{"compound": "barium titanium nitride (BaTi16N20)", "space_group": "R-3m", "method": "r2SCAN", "density [g/cm³]": 4.51, "energy above competing phases [meV/atom]": 44, "cohesive energy [eV/atom]": 6.40, "states at Fermi level [per eV per atom]": 0.22}
{"compound": "Ba2PdGeSi2", "space_group": "P21", "method": "r2SCAN+rVV10", "density [g/cm³]": 5.52, "energy above competing phases [meV/atom]": 60, "cohesive energy [eV/atom]": 4.40, "states at Fermi level [per eV per atom]": 0.46}
{"compound": "NaCu2ScSi2Se6", "space_group": "C2", "method": "r2SCAN+rVV10", "density [g/cm³]": 4.24, "energy above competing phases [meV/atom]": 56, "cohesive energy [eV/atom]": 4.10}
{"compound": "RbCaAl3Si5O16", "space_group": "P-1", "method": "r2SCAN+rVV10", "density [g/cm³]": 2.79, "energy above competing phases [meV/atom]": 30, "cohesive energy [eV/atom]": 6.39}
{"compound": "Sr3MgHfSi3O12", "space_group": "Ia-3", "method": "r2SCAN", "density [g/cm³]": 5.01, "energy above competing phases [meV/atom]": 43, "cohesive energy [eV/atom]": 6.37}
{"compound": "PaCo4Te", "space_group": "R3m", "method": "r2SCAN", "density [g/cm³]": 10.69, "energy above competing phases [meV/atom]": 308, "cohesive energy [eV/atom]": 4.61, "states at Fermi level [per eV per atom]": 0.41}
{"compound": "rubidium scandium iodide (RbScI3)", "space_group": "P6_3/mmc", "method": "r2SCAN+rVV10", "density [g/cm³]": 4.37, "energy above competing phases [meV/atom]": 7, "cohesive energy [eV/atom]": 3.35}
{"compound": "Hf3P2N2", "space_group": "R-3m", "method": "r2SCAN", "density [g/cm³]": 9.52, "energy above competing phases [meV/atom]": -51, "cohesive energy [eV/atom]": 6.68, "states at Fermi level [per eV per atom]": 0.12}
{"compound": "Cu15Zn2Ga8Al7Te32", "space_group": "P1", "system": "spin-unpolarized", "method": "HSEsol", "density [g/cm³]": 5.72}
{"compound": "copper zirconium sulfide (CuZr2S4)", "space_group": "Fd-3m", "method": "r2SCAN", "density [g/cm³]": 4.42, "energy above competing phases [meV/atom]": -1, "cohesive energy [eV/atom]": 5.42, "states at Fermi level [per eV per atom]": 0.40}
{"compound": "MgScHfN3", "space_group": "Imm2", "method": "r2SCAN", "density [g/cm³]": 7.15, "energy above competing phases [meV/atom]": 2, "cohesive energy [eV/atom]": 6.27}
{"compound": "Rh2As", "space_group": "Fm-3m", "method": "B3LYP", "density [g/cm³]": 9.80, "energy above competing phases [meV/atom]": -145}
{"compound": "copper tantalum selenide (CuTaSe2)", "space_group": "P6_3mc", "method": "r2SCAN+rVV10", "density [g/cm³]": 9.07, "energy above competing phases [meV/atom]": 99, "cohesive energy [eV/atom]": 5.07}
{"compound": "Fe-Pd-Au compound Fe2PdAu", "space_group": "P4mm", "method": "r2SCAN", "density [g/cm³]": 12.05, "cohesive energy [eV/atom]": 4.25, "states at Fermi level [per eV per atom]": 0.787}
{"compound": "Zn2Ga2S5", "space_group": "C2", "method": "r2SCAN", "density [g/cm³]": 3.82, "energy above competing phases [meV/atom]": 19, "cohesive energy [eV/atom]": 3.49}
{"compound": "CsLi2Ti30Mo6N39", "space_group": "P-3", "method": "r2SCAN", "density [g/cm³]": 5.65, "energy above competing phases [meV/atom]": 49, "cohesive energy [eV/atom]": 6.29, "states at Fermi level [per eV per atom]": 0.33}
{"compound": "Sc3Ge2Te", "space_group": "Pmmn", "method": "r2SCAN+rVV10", "density [g/cm³]": 5.38, "energy above competing phases [meV/atom]": 59, "cohesive energy [eV/atom]": 4.94, "states at Fermi level [per eV per atom]": 0.44}
{"compound": "Ni-Ru-Zn compound Ni6RuZn", "space_group": "Fm-3m", "method": "r2SCAN", "density [g/cm³]": 9.52, "cohesive energy [eV/atom]": 4.48, "states at Fermi level [per eV per atom]": 0.775}
{"compound": "ThAgAsO", "space_group": "Cmme", "method": "r2SCAN", "density [g/cm³]": 9.19, "energy above competing phases [meV/atom]": 74, "cohesive energy [eV/atom]": 5.59}
{"compound": "magnesium copper silicide (Mg6Cu16Si7)", "space_group": "Fm-3m", "method": "PBEsol", "density [g/cm³]": 5.85, "energy above competing phases [meV/atom]": -22, "states at Fermi level [per eV per atom]": 0.20, "expt.": "density 5.57 g/cm³ (Th6Mn23 type)"}
{"compound": "Nd2O2Te", "space_group": "I4/mmm", "method": "r2SCAN", "density [g/cm³]": 6.97, "energy above competing phases [meV/atom]": -183}
{"compound": "CsB2C12", "space_group": "P6/m", "method": "r2SCAN", "density [g/cm³]": 2.07, "energy above competing phases [meV/atom]": 70, "cohesive energy [eV/atom]": 6.99, "states at Fermi level [per eV per atom]": 0.17}
{"compound": "Zr5AgHg2", "space_group": "I4/mmm", "method": "r2SCAN", "density [g/cm³]": 9.48, "energy above competing phases [meV/atom]": 81, "cohesive energy [eV/atom]": 4.14, "states at Fermi level [per eV per atom]": 0.71}
{"compound": "TaAgAl", "space_group": "P2/m", "method": "r2SCAN", "density [g/cm³]": 10.41, "energy above competing phases [meV/atom]": 97, "cohesive energy [eV/atom]": 4.93, "states at Fermi level [per eV per atom]": 0.45}